Formula; Symmetry; System; Functional; E_vac − E_F [eV]
LaZn₅; P6/mmm; (101̄1) surface, top layer a half layer of Zn, then Zn and LaZn₂; r2SCAN; 4.04
Fe3AlC; R-3m; (11-20) surface, ending in FeAlC over 2 Fe; r2SCAN; 4.44
InTi₄N₃; P6₃/mmc; (101̄1) surface, top layer Ti, then N (out of TiN), In, Ti, Ti, Ti, N, N, TiN, Ti, In, N and Ti; r2SCAN; 3.20
Sc₆FeTe₂; P6̄2m; (0001) surface, top layer Sc₃Fe, then Sc₃Te₂; r2SCAN; 3.03
ErCoSi; Pnma; (100) surface, top layer Si, then Co; r2SCAN; 4.67
BaAg2BiP; P4/nmm; (100) surface, ending in BaAg2BiP over BaAg2BiP; r2SCAN+rVV10; 3.61
ZrMnSi; Pnma; (100) surface, top layer Zr, then Mn; r2SCAN; 2.89
Ni3Sn-type Ti₃In; -; (101̄1) surface, top layer TiIn, then 2 Ti; r2SCAN; 4.07